DFT results

Q: What does rev-vdW-DF2 give for CO adsorbed on Al/Ni-terminated NiAl(110) precovered with 4.3 Al(CH3) per nm² (0.94 nm² cell)?
A: The shortest C-Ni distance (adsorbate C, surface Ni) is 1.76 angstrom and the C–O bond distance in the adsorbate is 1.16 angstrom.